First-principles data

Formula, Symmetry, System, Method, Remark, Result
reaction [Ta(C6H4O2)(OH)3(H2O)] + C6H6O2 ⇌ [Ta(C6H4O2)2(OH)(H2O)2] + H2O in aqueous solution, -, "ligand, in any protonation state: catecholate", PBE0-D3(BJ)/SMD//B3LYP-D4 with no outer waters, "not checked against measurements, and ωB97M-V/SMD's mean absolute error on binding constants is 8.1 log units", log Keq at 25 °C -1.4
gas-phase Ni(C2H4)(CO)3 fragmentation yielding Ni(C2H4)(CO)2 and CO, -, -, PBE0-D3(BJ)//ωB97X-D3(BJ), not checked against measurements, "bond strength (BDE, 0 K) 0.69 eV"
non-crystalline HfO2 with 6.7 F atoms per square nanometre, -, "reaction Hf* + 4 F* + SiCl4(g) → Hf vacancy + HfF3Cl(g) + SiFCl3(g) at a top Hf atom (originally bonded to 5 F and 1 O), A = 1.19 nm² per surface cell", HSE06-D3(BJ)//r2SCAN+rVV10, "r2SCAN+rVV10 missed its lab check on which materials etch; one patch of a glass that a learned potential made; the surface is metastable, as it has a lower form", overall reaction energy per atom removed 3.67 eV
lithium metatantalate, R3c, "LiNbO3-type phase, stretched in the [2-1-10] direction under uniaxial stress conditions", r²SCAN, -, σ_true at 1% tensile strain 2.11 GPa; σ_true at 2.5% tensile strain 5.16 GPa; σ_true at 5% tensile strain 9.77 GPa; σ_true at 7.5% tensile strain 13.0 GPa; σ_true at 8.1% tensile strain 13.1 GPa; σ_true at 8.8% tensile strain 13.0 GPa
orthorhombic (Pca2_1) Hf0.5Zr0.5O2(001) ferroelectric capacitor with W-terminated WN(0001) electrodes at zero bias, -, "8 cation planes thick, ordered alloy, NiAs-type WN strained to fit the film, abrupt single-domain model, polarization counted from cubic fluorite, planes counted from the interface that the polarization points away from", r2SCAN+rVV10, not checked against measurements; the electrode is strained by up to 7.2%, average cation charge from Bader analysis in cation layer 1 2.50 e; average cation charge from Bader analysis in cation layer 2 2.66 e; average cation charge from Bader analysis in cation layer 3 2.67 e; average cation charge from Bader analysis in cation layer 4 2.67 e; average cation charge from Bader analysis in cation layer 5 2.67 e; average cation charge from Bader analysis in cation layer 6 2.67 e
indium(III) phosphide, -, "Ga-for-P substitution (GaP), total magnetic moment 1 μB for q = -1 and 0 μB for q = -2", HISS, such values missed their lab check, "ΔE_rel at q = -1, initial geometry q = -2 0.28 eV; Huang–Rhys S of the final charge state -1 after a vertical transition at the geometry of charge state -2 17; accepting-mode phonon energy ħΩ for charge state -1, along the -1/-2 configuration coordinate 15 meV; ΔE_rel at q = -2, initial geometry q = -1 0.32 eV; Huang–Rhys S of the final charge state -2 after a vertical transition at the geometry of charge state -1 17; accepting-mode phonon energy ħΩ for charge state -2, along the -1/-2 configuration coordinate 18 meV"
alpha-quartz SiO2, P3221, "N on O's site next to N on O's site, charge +1, spin 1/2, about C1 symmetry, nucleus: Si with 3 O at 1.58 to 1.61 Å and 1 N at 1.81 Å, 1.81 Å from the atom with the most spin", HSE06, the isotropic part lacks core polarization, smallest-magnitude principal value of the ²⁹Si hyperfine tensor 12.0 MHz; intermediate-magnitude principal value of the ²⁹Si hyperfine tensor 13.5 MHz; largest-magnitude principal component of A(²⁹Si) 14.3 MHz
wurtzite-phase GaN, -, "(0001) film, 0% biaxial strain, lowest-barrier unconstrained switching path found, 48 f.u.", LDA, not checked against measurements, activation barrier for ferroelectric switching 128.4 meV per formula unit
"Ge(SiH3)(OH)2-H + H2O (aqueous Ge-H cleavage, SiGe cluster model)", -, "associative route in pure H₂O, 3 explicit waters in addition to the reactants", r2SCAN-D4/SMD//B3LYP-D4, this method missed its lab check; ωB97M-V's barriers for Ge and SiGe are far above those from measured etch rates, Gibbs energy of activation at 25 °C taken as the largest increase from the reactants or any preceding minimum 110.6 kJ/mol; base-10 logarithm of the per-bond Eyring rate (s⁻¹) in neat water at 25 °C -6.6
zinc(II) selenide, F-43m, "glide on (001) with slip vector 1/2[110], interplanar spacing 1.42 Å at the slip plane", r²SCAN, -, Burgers vector magnitude of the slip 4.007 Å
interstitial O in amorphous In-Ga-Zn-O with an In:Ga:Zn atomic ratio of 1:4:1, -, "at a site where it rests at charge 0 as a peroxide ion, with O bonded to Ga at 1.85 Å, and O bonded to Ga at 1.87 Å, Ga at 2.26 Å, Fermi level at the conduction band minimum, against ½O2", r²SCAN, "a learned potential made the glass; not checked against measurements, and a related check on crystals missed; one site in one model", E^f (q = 0) 0.72 eV
surface reaction CH2C(C)CH2_ads → CH2C(C)CH_ads + H_ads on single-crystal Ru(10-15), -, -, RPBE//rev-vdW-DF2, -, activation energy from the adsorbed reactant 1.26 eV
ion-pair production in the gas phase (e + RuF2(CO) → CO⁺ + RuF2⁻ + e), -, -, ωB97M-V//ωB97X-D3(BJ), not checked against measurements, reaction threshold energy from thermochemistry at 0 K 13.12 eV
C15 Al2Ca, Fd-3m, "averaged over orientations, single crystal with fully diffuse surfaces", PBEsol + a Boltzmann size-effect model, not checked against measurements; its bulk resistivity comes from a calculation that missed its lab check, thin-film resistivity at 295 K and 5 nm thickness 20.8 micro-ohm cm; thin-film resistivity at 295 K and 10 nm thickness 15.5 micro-ohm cm; thin-film resistivity at 295 K and 20 nm thickness 12.8 micro-ohm cm; thin-film resistivity at 295 K and 50 nm thickness 11.1 micro-ohm cm
platinum (111) substrate carrying an adsorbed layer of atomic phosphorus, -, lateral cell area: 1.29 nm², RPBE//rev-vdW-DF2, -, "average formation energy per adsorbate at a coverage of 0.8 nm⁻², relative to gas-phase PH3 and H2 -1.87 eV; average formation energy per adsorbate at a coverage of 2.3 nm⁻², relative to gas-phase PH3 and H2 -1.75 eV; average formation energy per adsorbate at a coverage of 4.7 nm⁻², relative to gas-phase PH3 and H2 -1.61 eV; average formation energy per adsorbate at a coverage of 5.4 nm⁻², relative to gas-phase PH3 and H2 -1.50 eV; average formation energy per adsorbate at a coverage of 6.2 nm⁻², relative to gas-phase PH3 and H2 -1.36 eV; average formation energy per adsorbate at a coverage of 7.0 nm⁻², relative to gas-phase PH3 and H2 -1.23 eV"
amorphous InGaZnO_x (In/Ga/Zn molar ratio 2/2/1), -, "Ga atom (bonded to 4 O; 3.25 Å from the defect) at interstitial H (charge -1; as a hydroxyl; nearest metals Ga at 2.3 Å, In at 2.4 Å, In at 2.4 Å, Zn at 2.5 Å and Ga at 2.5 Å)", r²SCAN, "not checked against measurements; a learned potential made the glass; it may ionize in a larger cell; metals trap two of the electrons, and in HSE06 such forms are almost never as stable as charge +1; without the cell's charged background, about 0.2 eV higher per unit of positive charge; with the core hole its sign may differ", initial-state chemical shift of the Ga 1s binding energy from its mean in the defect-free film -0.08 eV; defect-induced initial-state shift in the Ga 1s binding energy of the same atom 0.12 eV
gaseous ZrCp(NMe2)3, -, name: (cyclopentadienyl)tris(dimethylamido)zirconium, ωB97M-V without VV10//ωB97X-D3(BJ), not checked against measurements, rotationally averaged electronic polarisability in the static limit 29.7 Å3
"atomic O adsorbed on 4H-SiC(0001), with one H on each top Si atom", -, "coverage 1.02 per nm², reacted: OH (with H from the surface, on Si)", HSE06-D3//r2SCAN+rVV10, not checked against measurements; other products may be lower, reactive adsorption energy from the gas (negative if exothermic) -6.15 eV
isolated neutral Ag–Os diatomic system, -, "lowest electronic state found, relative to the separated-atom limit", scalar-relativistic MP2, "not checked against measurements; lacks spin-orbit coupling, which matters here", pair potential V(r) at r = 1.1 Å 162.8 eV; pair potential V(r) at r = 1.2 Å 103.5 eV; pair potential V(r) at r = 1.3 Å 66.20 eV; pair potential V(r) at r = 1.4 Å 42.35 eV; pair potential V(r) at r = 1.5 Å 27.34 eV; pair potential V(r) at r = 1.6 Å 17.76 eV
Cl⁻ + VOCl2⁺ ion-pair channel of gas-phase VOCl3 under electron impact, -, -, ωB97M-V//ωB97X-D3(BJ), not checked against measurements, reaction threshold energy from thermochemistry at 0 K 9.55 eV
glassy In2O3, -, "O atom (bonded to 3 In at 2.07 to 2.14 Å), non-defective cell, melt-quench realization 2", r²SCAN, such values missed their lab check; a learned potential made the glass, C_Q(¹⁷O) 4.70 MHz; quadrupole asymmetry parameter η 0.39
Si0.5Ge0.5(100)-(2×1) at 1 ML H coverage (one H on each dimer atom), -, "band of the bend of GeH bonded to three Si (mixed with the bend of GeH bonded to Ge and two Si; 2 modes per cell) at the reacting site before the step Si-H* + MoO2Cl2 → Si-MoO2Cl* + HCl, A_cell = 1.2 nm²", rev-vdW-DF2, one random arrangement of the alloy, intensity-weighted average harmonic wavenumber 542 cm^-1
amorphous Al2O3 on monolayer MoS2, -, Mo atom (bonded to 6 S at 2.39 Å; 3.1 Å into the monolayer MoS2 from the interface) in a stack, HSE06 ΔSCF on HSE06+D3(BJ) geometries, atoms' shifts narrowly missed their lab check; one small model of the interface, core-level Mo 3d binding-energy shift (relative to the mean line inside the monolayer MoS2) 0.01 eV
gas-phase reaction AgCl(PEt3) → AgCl + PEt3, -, -, a collision-limit estimate on ωB97M-V//PBE0-D3(BJ), not checked against measurements, "maximum possible log10 k∞ at 200 °C, k∞ in s⁻¹ -1.7; maximum possible log10 k∞ at 300 °C, k∞ in s⁻¹ 1.8; maximum possible log10 k∞ at 400 °C, k∞ in s⁻¹ 4.2"
bare Mo(110), -, "surface Mo atom (bonded to H and 10 Mo, and to C of the adsorbate; 0.1 Å above the adsorbate-free surface's top heavy atom) beside reacted AlHMe2 (split into CH3Al (on Mo), H (on Mo) and CH3 (on Mo)), coverage 0.89 per nm²", r2SCAN ΔSCF on r2SCAN+rVV10 geometries, "its lab check passed, but had no case like this; other products may be lower", BE(Mo 3d5/2) relative to the Fermi edge with single-line experimental calibration 227.82 eV; Mo 3d5/2 chemical shift referenced to the substrate's own Mo 3d5/2 line -0.08 eV; ΔBE_initial(Mo 3d5/2) vs. substrate peak 0.09 eV; screening component of the substrate-referenced molybdenum 3d5/2 binding-energy shift -0.17 eV
reaction SiH3I(g) + SiH4(g) → Si2H6(g) + HI(g), -, -, transition-state theory with Eckart tunneling on ωB97M-V//ωB97X-D3(BJ), not checked against measurements, decadic logarithm of the reaction rate constant in cm³ per molecule per second at 100 °C in the high-pressure limit -43.2; decadic logarithm of the reaction rate constant in cm³ per molecule per second at 200 °C in the high-pressure limit -36.6; decadic logarithm of the reaction rate constant in cm³ per molecule per second at 300 °C in the high-pressure limit -32.2; decadic logarithm of the reaction rate constant in cm³ per molecule per second at 400 °C in the high-pressure limit -29.1
bare TiN(100), -, "reaction MoCl5 → MoCl4* + Cl* at a full inhibitor layer of butylphosphonic acid (bound by BuPO3H2 → PC4H10O3* + ½ H2; 5.6 per nm²), 1.78 nm² cell, gas at 10 Pa", transition-state theory on rev-vdW-DF2//r2SCAN+rVV10, "not checked against measurements; a surface atom is drawn up, over an unknown barrier; from a constrained structure, not a true saddle; the adsorbed precursor is ionized, so this holds only at about one per cell; the final products' energy is unknown; with estimated vibrations", "base-10 logarithm of the per-site net rate in s⁻¹ at 250 °C, assuming no competing reactions -54.6; base-10 logarithm of the per-site net rate in s⁻¹ at 400 °C, assuming no competing reactions -42.9; base-10 logarithm of the per-site net rate in s⁻¹ at 550 °C, assuming no competing reactions -35.5"
"thermal-mode ALD of NbSi2, step 1 NbCl5, step 2 Si2Cl6, step 3 H2, on the Si-terminated NbSi2(10-12) growth surface", -, "doses: 10 Pa for 2 s then 100 Pa for 10 s then 100 Pa for 10 s, with 5 s purges", a mean-field microkinetic model on optB88-vdW//rev-vdW-DF2 (worse than guessing on published processes), "this model missed its lab check; some by-products' volatility is assumed; saturation is unsure, as dense layers rebuild the surface; no growth of NbSi2; that may be false, as this functional puts deposition too far uphill; not yet steady; the outcome rests on a by-product's vapour pressure, which is very unsure", net Nb GPC at 100 °C 0.00 atoms/nm²; net Si GPC at 100 °C -0.025 atoms/nm²
"single Mo adatom on Zn(1 ML, pseudomorphic)/Cu(100)", -, -, RPBE, "not checked against measurements; the adatom is metastable, as it's lower once it enters or rearranges the surface; the adatom is partly embedded, or the surface buckles under it; probably depends on the cell's size; the added element's arrangement is assumed", activation barrier for atomic exchange between the adatom and the surface layer 0.402 eV
tetragonal (P42/nmc) Hf0.5Zr0.5O2 with Ti on 37.5% of the cation sites, -, "stress-free, one quasi-random Ti12Hf10Zr10O64 cell", LDA, "not checked against measurements; the tetragonal cell is distorted, and is tetragonal only on average", ⟨ε∞⟩ 6.03
reaction Ti(cyclo[CCHCHCHCH])(N(CH3)2)3* → Ti(N(CH3)2)3* + cyclo[CCHCHCHCH]* on Si-terminated C49-TiSi2(021) (axes a < c < b), -, -, r2SCAN+rVV10//rev-vdW-DF2, this method puts whole depositions too far uphill, "energy change of the surface reaction, each species adsorbed on its own -0.35 eV"
wurtzite ZnO:Li (8.33% of cation sites) with compensating O vacancies (4.17% of O sites), -, "zero stress, single Zn44Li4O46 SQS, monodomain state", PBEsol, the same calculation in r2SCAN+rVV10 missed its lab check, "33 component of the piezoelectric strain tensor d 13.1 pm/V; 31 component of the piezoelectric strain tensor d -6.4 pm/V; 15 component of the piezoelectric strain tensor d -14.3 pm/V; thin-film piezoelectric coefficient d33,f along c, substrate-clamped 6.71 pm/V"